Calculated properties

We ran SevenNet-0+D3(BJ) (machine-learned potential) on a neutral scandium-on-strontium antisite defect in orthorhombic Cu1 Sc1 Se1 Sr1 Te2 (Cmcm, No. 63) (36-atom supercell, referenced to the pure elements) and found that its E_form is 1.47 eV. When a neutral interstitial copper atom in orthorhombic ordered Mg0.75Zn0.25O (Imm2, No. 44) (32-atom supercell, referenced to the pure elements) is calculated with DFT (LDA) (remark: doubtful: it includes the strain energy of another functional's geometry), the E_form is 4.63 eV. We ran DFT (LDA) on a neutral In vacancy (site 4 of 5) in In5GaP3As3 (Pm) (24-atom cell, from the pure elements) (remark: doubtful: it includes the strain energy of another functional's geometry) and found that its E_form is 4.01 eV. When a neutral platinum vacancy (site 1 of 2) in orthorhombic Ca1 P1 Pt1 (Pmc2_1, No. 26) (24-atom supercell, referenced to the pure elements) is calculated with hybrid DFT (HSE06) (remark: doubtful: it includes the strain energy of another functional's geometry), the E_form is 2.98 eV. When a neutral tantalum-on-hafnium antisite defect in triclinic C6 Hf2 Nb1 Ta3 (P-1, No. 2) (24-atom supercell, referenced to the pure elements) is calculated with DFT (r2SCAN), the E_form is 0.97 eV. When a neutral Sc vacancy in Sc6In2N (Fm-3m) (36-atom cell, from the pure elements) is calculated with DFT (r2SCAN), the E_form is 1.55 eV. When a neutral iridium-on-aluminum antisite defect in cubic Al1 Ir1 Li1 Nb1 (F-43m, No. 216) (32-atom supercell, referenced to the pure elements) is calculated with DFT (r2SCAN), the E_form is 3.54 eV. When a neutral copper vacancy (site 2 of 3) in tetragonal As1 Cu4 Sb3 Sr2 (P-4m2, No. 115) (30-atom supercell, referenced to the pure elements) is calculated with hybrid DFT (HSE06) (remark: doubtful: it includes the strain energy of another functional's geometry), the E_form is 0.74 eV. When a neutral gold vacancy in tetragonal Au1 Pt3 Si4 Sr2 (P-4m2, No. 115) (40-atom supercell, referenced to the pure elements) is calculated with optB86b-vdW (remark: doubtful: it includes the strain energy of another functional's geometry), the E_form is 1.11 eV. When a neutral cobalt-on-niobium antisite defect (next to 1 Co and 7 Mo) in monoclinic Co1 Mo5 Nb6 (C2/m, No. 12) (24-atom supercell, referenced to the pure elements) is calculated with hybrid DFT (HSE06) (remark: doubtful: it includes the strain energy of another functional's geometry), the E_form is -0.05 eV. We ran WC on a neutral Hf-on-Ni antisite (3-fold site) in HfTi2Ni2Si3 (Pm) (32-atom cell, from the pure elements) (remark: doubtful: it includes the strain energy of another functional's geometry) and found that its E_form is 0.87 eV. When a neutral actinium vacancy in monoclinic Ac1 Na2 Se4 Y1 (P2/m, No. 10) (32-atom supercell, referenced to the pure elements) is calculated with TPSS (remark: doubtful: it includes the strain energy of another functional's geometry), the E_form is 8.49 eV. We ran DFT (r2SCAN) on a neutral gallium-on-lanthanum antisite defect in orthorhombic Ga1 La1 Se2 (Pmc2_1, No. 26) (32-atom supercell, referenced to the pure elements) and found that its E_form is 5.86 eV. We ran hybrid DFT (HSE06) on a neutral native cobalt interstitial in monoclinic Co2 Nb1 Te3 (P2_1/m, No. 11) (24-atom supercell, referenced to the pure elements) (remark: doubtful: it includes the strain energy of another functional's geometry) and found that its E_form is 0.05 eV. When a neutral native aluminum interstitial in orthorhombic Al3 Cu2 Ni1 Sc1 Y2 (Amm2, No. 38) (36-atom supercell, referenced to the pure elements) is calculated with SevenNet-0 (machine-learned potential), the E_form is 0.99 eV. When a neutral Au interstitial in Au6CuInSn8 (P-3m1) (48-atom cell, from the pure elements) is calculated with PET-OMat-S (machine-learned potential), the E_form is -0.67 eV. When a neutral sulfur vacancy (site 1 of 2) in tetragonal As1 S3 Sc4 (I4/mmm, No. 139) (32-atom supercell, referenced to the pure elements) is calculated with DFT (r2SCAN), the E_form is 4.50 eV. We ran DFT (LDA) on a neutral zinc-on-gallium antisite defect in tetragonal Ga2 Y1 Zn1 (P4/mmm, No. 123) (32-atom supercell, referenced to the pure elements) (remark: doubtful: it includes the strain energy of another functional's geometry) and found that its E_form is 0.49 eV. We ran DFT (r2SCAN) on a neutral Sr vacancy (12-fold site) in Sr3P2 (P-3m1) (30-atom cell, P-rich) (remark: doubtful: it relaxed to a cell whose proportions differ from the given one's by over 8%) and found that its E_form is 1.80 eV. We ran hybrid DFT (HSE06) on a neutral tantalum vacancy in cubic Ga1 Sb1 Ta6 (Pm-3, No. 200) (32-atom supercell, referenced to the pure elements) (remark: doubtful: it includes the strain energy of another functional's geometry) and found that its E_form is 2.25 eV. We ran hybrid DFT (HSE06) on a neutral gallium vacancy (site 4 of 6) in monoclinic Al2 Ga6 N5 P3 (Pm, No. 6) (32-atom supercell, referenced to the pure elements) (remark: doubtful: it includes the strain energy of another functional's geometry) and found that its E_form is 3.56 eV. When a neutral silver vacancy in triclinic Ag1 Br2 Ga1 I2 (P1, No. 1) (30-atom supercell, referenced to the pure elements) is calculated with AM05 (remark: doubtful: it includes the strain energy of another functional's geometry), the E_form is 1.18 eV. We ran DFT (r2SCAN) on a neutral copper-on-scandium antisite defect in orthorhombic Al3 Co1 Cu2 Sc2 Zr1 (Amm2, No. 38) (36-atom supercell, referenced to the pure elements) and found that its E_form is 1.97 eV. When a neutral tellurium vacancy in vacancy-ordered double perovskite Rb2TeI6 (P4/mnc, No. 128) (36-atom supercell, referenced to the pure elements) is calculated with TM (remark: doubtful: it includes the strain energy of another functional's geometry), the E_form is 2.66 eV. When a neutral fluorine vacancy (3-fold site) in tetragonal Cs1 F4 Mn1 (P4/n, No. 85) (24-atom supercell, referenced to the pure elements) is calculated with DFT (PBEsol), the E_form is 3.63 eV. We ran DFT (r2SCAN) on a neutral P vacancy (site 1 of 4) in InGa2P2As (P3m1) (36-atom cell, from the pure elements) and found that its E_form is 3.72 eV. We ran r2SCAN+D3(BJ) on a neutral silicon-on-tellurium antisite defect in rhombohedral Na2 O6 Si1 Te1 (R3, No. 146) (40-atom supercell, referenced to the pure elements) (remark: doubtful: it includes the strain energy of another functional's geometry) and found that its E_form is -1.08 eV. When a neutral rhodium vacancy in hexagonal Rh3 Ru4 (P6_3/m, No. 176) (28-atom host supercell, Ru-rich regime) is calculated with r2SCAN+SOC (remark: doubtful: it includes the strain energy of another functional's geometry), the E_form is 2.05 eV. We ran DFT (r2SCAN) on a neutral Ga vacancy (7-fold site) in Ni3Ga7 (Im-3m) (40-atom cell, Ga-rich) and found that its E_form is 1.86 eV. We ran r2SCAN+rVV10 on a neutral silicon-on-manganese antisite defect in orthorhombic Mn1 Si1 Y1 (Pnma, No. 62) (24-atom supercell, referenced to the pure elements) (remark: doubtful: it includes the strain energy of another functional's geometry) and found that its E_form is 0.42 eV. When a neutral nitrogen vacancy (site 5 of 5) in monoclinic Al3 Ga4 N5 P2 (Cm, No. 8) (28-atom supercell, referenced to the pure elements) is calculated with hybrid DFT (HSE06) (remark: doubtful: it includes the strain energy of another functional's geometry), the E_form is 3.47 eV. When a neutral bismuth vacancy (site 3 of 3) in tetragonal Ba2 Bi4 Ca1 Pd3 (P-4m2, No. 115) (30-atom supercell, referenced to the pure elements) is calculated with DFT (r2SCAN), the E_form is 1.87 eV.